N on O's site in β-Ga2O3 [C2/m] (on the O site with 3 Ga neighbours at a mean 1.87 Å, net spin 1 μB at charge 0 and 0 μB at charge -1, in a metastable form at charge -1) was studied in HSE (remark: the host also self-traps holes; such values missed their lab check), where its emission width at 0 K (hole capture at charge -1) equals 0.55 eV.
Within HISS, C on Si's site next to interstitial Cu in diamond cubic Si [Fd-3m] (net spin 0 μB at charge +1 and 1 μB at charge 0) (remark: one charge is never the lowest (negative U); the pair isn't bound at some charges; such values missed their lab check) is found to have an emission width at 0 K (electron capture at charge +1) of 0.06 eV and an emission width at 0 K (hole capture at charge 0) of 0.08 eV.
A rhenium substitutional on silicon in β-Si3N4 (net magnetization 1 μB (q = -4), 2 μB (q = -5), metastable geometry for q = -5) was studied in r²SCAN (remark: one charge is never the lowest (negative U); an unsure charge correction; one charge would lose its carrier to a band; such values missed their lab check), where its emission width at 0 K (hole capture at charge -5) equals 0.46 eV.
Within r²SCAN, an iron substitutional on hafnium in monoclinic HfO2 [P21/c] (μ_tot(q = -1) = 5 μB, μ_tot(q = -2) = 4 μB) (remark: such values missed their lab check) is found to have an emission width at 0 K (electron capture at charge -1) of 0.51 eV.
A germanium substitutional on nitrogen in Ga1 N1 (μ_tot(q = +1) = 2 μB, μ_tot(q = 0) = 1 μB) was studied in DD-r²SCAN (remark: such values missed their lab check), where its emission width at 0 K (electron capture at charge +1) equals 0.39 eV and its emission width at 0 K (hole capture at charge 0) equals 0.38 eV.
A bismuth substitutional on silicon in α-quartz SiO2 (μ_tot(q = +1) = 0 μB, μ_tot(q = 0) = 1 μB) was studied in HISS (remark: such values missed their lab check), where its emission width at 0 K (electron capture at charge +1) equals 0.52 eV and its emission width at 0 K (hole capture at charge 0) equals 0.59 eV.
Within r²SCAN, a ruthenium substitutional on zirconium in monoclinic ZrO2 (μ_tot(q = 0) = 2 μB, μ_tot(q = -1) = 1 μB) (remark: the host also self-traps holes; such values missed their lab check) is found to have an emission width at 0 K (hole capture at charge -1) of 0.50 eV.
Within DD-r²SCAN, a hafnium monovacancy in hafnon (HfSiO4) (μ_tot(q = -1) = 1 μB, μ_tot(q = -2) = 0 μB) (remark: one charge is never the lowest (negative U); such values missed their lab check) is found to have an emission width at 0 K (electron capture at charge -1) of 0.65 eV.
A tantalum interstitial defect in 4H-SiC (μ_tot(q = +4) = 1 μB, μ_tot(q = +3) = 0 μB) was studied in HISS (remark: the same atoms are lower as another defect; an unsure charge correction; such values missed their lab check), where its emission width at 0 K (electron capture at charge +4) equals 0.34 eV.
Within HSE, a carbon substitutional on nitrogen in Al1 N1 (μ_tot(q = 0) = 1 μB, μ_tot(q = -1) = 0 μB) (remark: this level is far from its measurements; such values missed their lab check) is found to have an emission width at 0 K (electron capture at charge 0) of 0.59 eV and an emission width at 0 K (hole capture at charge -1) of 0.53 eV.
Within HSE, Fe on C's site in C [Fd-3m] (net spin 0 μB at charge 0 and 1 μB at charge -1) (remark: such values missed their lab check) is found to have an emission width at 0 K (hole capture at charge -1) of 0.25 eV.
Within HSE, a phosphorus substitutional on oxygen in corundum (Al2O3) (net magnetization 1 μB (q = +2), 0 μB (q = +1), metastable geometry for q = +1) (remark: one charge is never the lowest (negative U); such values missed their lab check) is found to have an emission width at 0 K (electron capture at charge +2) of 0.73 eV and an emission width at 0 K (hole capture at charge +1) of 0.64 eV.
Within DD-r²SCAN, a nickel substitutional on silicon in zinc-blende Si0.5Ge0.5 [F-43m] (ordered alloy, total magnetic moment 2 μB for q = 0 and 1 μB for q = -1) (remark: the same atoms are lower as another defect; the spin is unsure; such values missed their lab check) is found to have an emission width at 0 K (hole capture at charge -1) of 0.10 eV.
An oxygen monovacancy in ordered Hf0.5Zr0.5O2 [Pc] (O site, CN = 2 Hf + 1 Zr, ⟨d⟩ = 2.11 Å, M = 0 μB (q = +2) and 1 μB (q = +1)) was studied in HISS (remark: such values missed their lab check), where its emission width at 0 K (electron capture at charge +2) equals 0.51 eV.